Computed values

gas-phase reaction CpRh(C4H6) + PH3 → Rh(CH2CHCHCH2)(PH2) + C5H6
functional: ωB97M-V//ωB97X-D3(BJ)
remark: this method missed its lab check on activation energies; the saddle lies below the separated products
activation enthalpy ΔH‡ at 298 K for the singlet pathway from isolated reactants: 134.3 kJ/mol

gas-phase reaction of PtCl2(CO) with SiHCl3 giving the oxidative-addition product PtH(SiCl3)Cl2(CO)
functional: r2SCAN-D4//ωB97X-D3(BJ)
remark: the same calculation in ωB97M-V missed its lab check on activation energies
activation enthalpy ΔH‡ at 298 K for the singlet pathway from isolated reactants: -31.7 kJ/mol

gas-phase protolysis MoO2(acac)2 + HN(CH3)2 → MoO2(N(CH3)2)(acac) + Hacac, Hacac: acetylacetone (enol), acac: acetylacetonate
functional: ωB97M-V//ωB97X-D3(BJ)
remark: this method missed its lab check on activation energies; the saddle lies below the separated products
activation enthalpy ΔH‡ at 298 K for the singlet pathway from isolated reactants: 7.7 kJ/mol

the gas-phase protolysis BBr3 + CH3SH → BBr2SCH3 + HBr
functional: r2SCAN-D4//ωB97X-D3(BJ)
remark: the same calculation in ωB97M-V missed its lab check on activation energies
activation enthalpy ΔH‡ at 298 K for the singlet pathway from isolated reactants: 23.2 kJ/mol

reaction of Ni(CH2CHCH2)2 with HBr to form Ni(CH2CHCH2)Br and CH3CHCH2 in the gas phase
functional: PBE0-D3(BJ)//ωB97X-D3(BJ)
remark: the same calculation in ωB97M-V missed its lab check on activation energies
activation enthalpy ΔH‡ at 298 K for the singlet pathway from isolated reactants: 10.5 kJ/mol

gas-phase reaction MoCp2 + SiF(OH)(OSiH3)2 → MoH(OSiF(OSiH3)2)Cp2, second reactant: a molecular model of a silanol beside a fluoride; surface modeled: silica
functional: r2SCAN-D4//ωB97X-D3(BJ)
remark: not checked against measurements
activation enthalpy ΔH‡ at 298 K for the singlet pathway from isolated reactants: 3.2 kJ/mol

reaction of Si(OCH3)3(OH) with H2O to form Si(OCH3)2(OH)2 and CH3OH in the gas phase
functional: ωB97M-V//ωB97X-D3(BJ)
remark: this method missed its lab check on activation energies
activation enthalpy ΔH‡ at 298 K for the singlet pathway from isolated reactants: 78.4 kJ/mol

reaction of MoO2(OH)Br with H2O to form MoO2(OH)2 and HBr in the gas phase
functional: PW6B95-D3(BJ)//ωB97X-D3(BJ)
remark: the same calculation in ωB97M-V missed its lab check on activation energies
activation enthalpy ΔH‡ at 298 K for the singlet pathway from isolated reactants: 48.7 kJ/mol